With r²SCAN, we obtain for AlCuPdIr in F4̄3m a density of electronic states g(E) within roughly 0.2 eV on either side of the Fermi level of 0.356 states/eV per atom, a Fermi-surface average of vF of 5.744 10⁵ m/s, a ħω_p (directional average) of 5.399 eV and a direction-averaged ρλ of 12.48 10⁻¹⁶ Ω m².

With MACE-MPA-0 (machine-learned potential), we obtain for SnPb3O4 in I4mm an average volume per atom of 22.0 Å³/atom.

With PBEsol, we obtain for NbRb₃SeTe₃ in R3m (under biaxial strain of +2.4% in the (0001) plane) (remark: doubtful) a direction-averaged optical dielectric constant of 4.980 and a mean long-wavelength refractive index of 2.232.

With r²SCAN+rVV10, we obtain for In₂SrI₄ in C2/m (under biaxial strain of -1.6% in the (010) plane) a length of lattice vector a of 15.00 angstrom, a lattice constant b of 4.803 angstrom, a cell length c of 10.19 angstrom, a density ρ of 4.772 g/cm^3, an average nearest-neighbor distance of 3.218 angstrom and a shortest I–neighbor distance in the first coordination shell of 3.211 angstrom.